{"formula": "free-standing (100) slab of polar orthorhombic (Pca21) HfO₂ with 6 cation layers", "case": "polar axis c, 1×2 cell, bare, doped with 2 N for O and 1 O vacancy per 51 Å² cell, dopants in the second cation layer", "xc": "PBEsol on r2SCAN+rVV10 geometries", "remark": "not checked against measurements", "ΔE_sol (reactant NH₃, product H₂O) [eV per N]": 2.784, "change in vacuum-level discontinuity on dopant incorporation (surface near the dopants minus remote surface) [eV]": 0.21}